DFT results

MoReS3Te (space group P3m1) | HSE06+D3(BJ) | lowest zone-center optical phonon frequency (negative if imaginary): 34.09 cm^-1
NbCr2C2 (space group R-3m), +0.75% uniaxial strain along [1-100] | GGA-PBEsol | lowest zone-center optical phonon frequency (negative if imaginary): 146.6 cm^-1
CdZn2Se3 (space group P3m1), at 1.5 GPa | PET-OMAD-S (machine-learned potential) | lowest zone-center optical phonon frequency (negative if imaginary): 35.47 cm^-1
Ti5HfC6 (space group P-3m1) | GGA-PBEsol | lowest zone-center optical phonon frequency (negative if imaginary): 103.9 cm^-1 | ab-plane electron-phonon resistivity at 300 K: 14.02 uOhm cm | phonon-limited resistivity along the c axis at 300 K: 14.49 uOhm cm | λ_ep: 0.205 | average distance an electron travels between collisions at 300 K: 19.71 nm